Calculations on GaO(OH) in R3m with r²SCAN yield a static dielectric constant κ of 8.6.

Calculations on CaMn(CO3)2 in R-3 with r2SCAN+U, with HSE06's ε∞ yield a static dielectric constant κ of 8.7.

Calculations on NaAu3Ga4S8 in Pbam with r2SCANh yield a static dielectric constant κ of 9.5.

With r2SCAN+rVV10, we obtain for TlBiTe2 in P63/mmc a static dielectric constant κ of 80.2.

Calculations on Mg3CdZn4Si6As12S2 in P1 with r2SCANh yield a static dielectric constant κ of 10.6.

With HSEsol, we obtain for LuMgAuS3 in R3m a static dielectric constant κ of 8.6.

Calculations on HfO2 in P42/nmc with GGA-PBEsol yield a static dielectric constant κ of 83.9. Experimentally, HfO2 (phase not stated) has a static permittivity of 25 (bulk value).

Calculations on K2NaSbSeS3 in Cm with r2SCAN+rVV10 yield a static dielectric constant κ of 7.6.

With r²SCAN, we obtain for TlLaO3 in Pnma a static dielectric constant κ of 40.9.

Calculations on AlCr2Nb3O12 in P2/c with PBEsol+U yield a static dielectric constant κ of 24.5.

With PBEsol+U, we obtain for CrNbO4 in Pbcn a static dielectric constant κ of 54.1. When CrNbO4 (P42/mnm) is measured, the static permittivity is 22 (ceramic, at 4 GHz).

With PBEsol+U, we obtain for Rb2Ba2FeNb3O12 in R3m a static dielectric constant κ of 210.9.

With r2SCAN+U, with HSE06's ε∞, we obtain for FeVO4-I a static dielectric constant κ of 13.4.

With r²SCAN, we obtain for Ca3Ti2O7 in Pbcn a static dielectric constant κ of 50.8. Measurements on Ca3Ti2O7 (Cmc21) find a static permittivity of 46 (ceramic, at microwave frequency).

Calculations on ordered Na0.5Li1.5BeF4 in Ima2 with r²SCAN yield a static dielectric constant κ of 12.7.

Calculations on La8LuSc5Al2O24 in P-1 with r²SCAN yield a static dielectric constant κ of 33.1.

With r²SCAN, we obtain for LaAcBe2O5 in Cc a static dielectric constant κ of 32.3.

Calculations on AcZrNbO6 in P-31c with PBE0 yield a static dielectric constant κ of 24.4.

Calculations on YWO4 in Cmmm with r2SCAN+U, with HSE06's ε∞ yield a static dielectric constant κ of 45.1.

With r²SCAN, we obtain for Sr4BeAl7O3(BO3)8F in R3 a static dielectric constant κ of 5.5.

With r2SCANh, we obtain for LiMgTiNbO6 in R3 a static dielectric constant κ of 19.3.

With r²SCAN, we obtain for MnSi4P5 in P1 a static dielectric constant κ of 23.7.

With HSE, we obtain for Gd7ScW12O48 in R3 a static dielectric constant κ of 6.2.

Calculations on ScNb3O6 in R-3 with r2SCAN, with PBEsol+U's ε∞ yield a static dielectric constant κ of 17.3.

Calculations on TiVO3 in R3c with r2SCAN+U, with HSE06's ε∞ yield a static dielectric constant κ of 31.2.

Calculations on CdTi2O5 in Cmcm with r²SCAN yield a static dielectric constant κ of 31.2.

With r²SCAN, we obtain for ScAlO3 in R3c a static dielectric constant κ of 14.9.

With PBEsol+U, we obtain for MnZrF6 in R-3 (remark: relaxed again into space group Fm-3m, with a volume 22% larger than its try's) a static dielectric constant κ of 6.7.

With r2SCAN+U, we obtain for NbVO5 in Pnma a static dielectric constant κ of 20.9.

Calculations on Cd2Sn2GeTe3SeS in P3m1 with r2SCANh yield a static dielectric constant κ of 40.9.

Calculations on ZrNbO3N in P21 with HSE yield a static dielectric constant κ of 22.4.

With r²SCAN, we obtain for TlPb2InSe4 in Cmmm a static dielectric constant κ of 83.4.